{"compound": "radium platinum iodide RaPtI6", "space_group": "F-43m", "method": "r2SCAN+rVV10", "formation energy [eV atom⁻¹]": -0.83}
{"compound": "silver yttrium tin telluride Ag2Y2SnTe5", "space_group": "R3m", "system": "no spin", "method": "r2SCAN", "V/N [Å³ per atom]": 32.3}
{"compound": "Ti2ClF5", "space_group": "Amm2", "method": "r2SCAN+rVV10", "modulus of rigidity [GPa]": 15, "E [GPa]": 40}
{"compound": "Fe6Zn2C", "space_group": "Fm-3m", "method": "r2SCAN", "formation energy [eV atom⁻¹]": 0.07}